DFT results

1. CaSi (space group Cmcm, No. 63), Si-rich by 0.2 at.%: RPBE + dilute-defect thermodynamics (remark: the same calculation in r2SCAN missed its lab check on diffusion in compounds) Q_eff (Ca vacancy, ∥ c, 300 °C), formation plus migration 1.35 eV, Q_eff (Si vacancy, ∥ c, 300 °C), formation plus migration 2.82 eV, Q_eff ∥ c (300 °C, Ca antisite-vacancy pair, formation + migration) 7.94 eV, effective Ea of diffusion by the divacancy mechanism at 300 °C, c direction, sum of formation and migration energies 3.07 eV, c-axis effective activation energy for diffusion mediated by Ca interstitials at 300 °C, E_f + Em 5.81 eV
2. CaSi2 (space group R-3m, No. 166), Ca-rich by 0.2 at.%: r2SCAN + dilute-defect thermodynamics (remark: this method missed its lab check on diffusion in compounds) total effective activation energy (vacancy formation plus migration) for diffusion perpendicular to the c axis by Ca vacancies at 300 °C 3.67 eV, total effective activation energy (vacancy formation plus migration) for diffusion perpendicular to the c axis by Si vacancies at 300 °C 0.62 eV, effective activation energy for divacancy-mediated diffusion in the basal plane at 300 °C (formation + migration) 3.36 eV, Q_eff (E_f + Em) for diffusion via Ca interstitials, ⊥ c, 300 °C 3.42 eV, Q_eff (E_f + Em) for diffusion via Si interstitials, ⊥ c, 300 °C 3.24 eV